Sc<sub>3</sub>NO<sub>3</sub>(010) surface (space group P2<sub>1</sub>/m), 7.8-Å-thick slab by HSE12 -> theoretical E<sub>gap</sub> 3.14 eV
Li2ZnGeS4 (space group Fmm2) by SCAN -> theoretical E<sub>gap</sub> 2.55 eV; vs observed: Li2ZnGeS4 (α, orthorhombic): band gap = 4.07 eV
Al<sub>3</sub>GaTe<sub>10</sub> (space group Cm) by evGW0@r2SCAN -> theoretical E<sub>gap</sub> 1.53 eV
GdCo<sub>2</sub>B<sub>2</sub>C (space group I4/mmm) by PBEsol+DMFT (remark: 4f levels left out) -> theoretical E<sub>gap</sub> 0.00 eV
Ag<sub>2</sub>TlAsS<sub>4</sub>(010) surface (space group I222), 10.2-Å-thick slab by hybrid DFT (HSE06) -> theoretical E<sub>gap</sub> 2.20 eV
AgPbAsS3 (space group P21/c), (001) surface, 7.3 Å film by WC -> theoretical E<sub>gap</sub> 1.36 eV
Sr<sub>3</sub>SnGe<sub>2</sub>F<sub>18</sub> (space group R32) by hybrid DFT (HSE06) -> theoretical E<sub>gap</sub> 8.29 eV
Bi<sub>3</sub>Se<sub>3</sub>O(0001) surface (space group P6<sub>3</sub>/m), 9.0-Å-thick slab by r2SCAN+rVV10 -> theoretical E<sub>gap</sub> 0.00 eV